Fe1 Si2 V2 (P4/mbm) | DFT (r2SCAN) | net magnetization: 0.00 μB per atom
Ge1 O1 S2 Sr1 (P212121) | r²SCAN+rVV10 | net magnetization: 0.00 μB per atom
Cu2 I2 Pt1 Te2 (P-3m1) | r²SCAN+rVV10 | net magnetization: 0.00 μB per atom
Cs4 Fe1 O3 (P-1) | r²SCAN+rVV10 | net magnetization: 0.00 μB per atom
Bi1 Na3 O4 (P2/c) | DFT-PBE | net magnetization: 0.00 μB per atom
Cl5 Co1 Cs3 (I4/mcm) | r²SCAN+U (remark: the magnetic order is undecided) | net magnetization: 0.33 μB per atom
Al2 Ru1 (P6422) | DFT-PBE | net magnetization: 0.00 μB per atom
cubic perovskite CsEuCl3 | DFT (r2SCAN) | net magnetization: 1.40 μB per atom
(CNCl)2(C2Cl6) (C2/m) | r²SCAN+D4 | net magnetization: 0.00 μB per atom
Au1 Cs2 S4 Ta1 (C2) | r²SCAN+rVV10 | net magnetization: 0.00 μB per atom
CsZnBS3 (Ama2) | DFT (r2SCAN) | net magnetization: 0.00 μB per atom
Cs2AgPtCl5 (P4/mmm) | DFT (LDA) | net magnetization: 0.00 μB per atom
Cl3 K1 Sn1 (Pnma) | DFT (r2SCAN) | net magnetization: 0.00 μB per atom
C2 Mo1 Se2 Ti3 (P3m1) | DFT-PBE | net magnetization: 0.00 μB per atom
Co1 Cs1 F6 K1 (F-43m) | DFT (r2SCAN) | net magnetization: 0.00 μB per atom
B1 Ni3 U2 (P63/mmc) | DFT (r2SCAN) | net magnetization: 0.48 μB per atom
Pt3 Te4 (P-3m1) | r²SCAN+rVV10 | net magnetization: 0.00 μB per atom
Heusler Ni2TaAl | DFT (r2SCAN) | net magnetization: 0.00 μB per atom
1T-NbS2 | r²SCAN+rVV10 | net magnetization: 0.00 μB per atom
Ca2 Mn2 Ni15 (R-3m) | DFT (r2SCAN) | net magnetization: 0.86 μB per atom
Fe2 O7 V2 (C2/m) | DFT (r2SCAN) | net magnetization: 0.73 μB per atom
Mo3 S8 Tl1 V1 (R-3m) | DFT (r2SCAN) | net magnetization: 0.00 μB per atom
Ge3 Ho3 Ni1 Pt2 (P-62m) | DFT-PBE (remark: 4f moments left out) | net magnetization: 0.00 μB per atom
YbPdCu4 (F-43m) | DFT (r2SCAN) | net magnetization: 0.00 μB per atom